First-principles data

Calculations on Cd2PoSe (I-42d) with HSE yield a computed bandgap of 0.61 eV.
With HSE, we obtain for K2N2O5 (P1) a computed minimum direct energy gap of 4.58 eV.
Calculations on Al2O3 (Pbcn) with r²SCAN yield a K0 of 256 GPa. Measurements on Al2O3 (R-3c) find a bulk modulus of 250 GPa (ceramic, hot-pressed, density 3.92 g/cm3, ultrasonic velocity).
With r²SCAN, we obtain for La3SbN (Pm-3m) a magnetic moment of 0.00 μ_B/atom.
With r2SCAN (on a learned potential's structures, which DFT didn't relax again where its forces were small, with any size correction from that potential's own relaxations), we obtain for CrPO4 (C2/m) (ion: Cu, by: interstitial, directions: 1) a migration energy Em of Cu_i along the easiest route of 1.25 eV.
Calculations on the (11-20) surface of BeTe (beryllium telluride) (P63mc) with HSE06, as a correction to r2SCAN+rVV10 yield an ionization potential from the HSE06 hybrid functional of 5.58 eV and a depth of the HSE06 conduction band minimum below the vacuum level of 2.70 eV.
Calculations on MnNbO5 (manganese niobium oxide) (P4/n) with r2SCAN+rVV10 yield a magnetic moment of 0.00 μ_B/atom.
Calculations on Al2GaAgP2S2 (Pmc21) (carriers: holes) with HSE06 with spin-orbit coupling where it matters, at 300 K yield a HSE06 hole DOS mass of 0.89 m_e.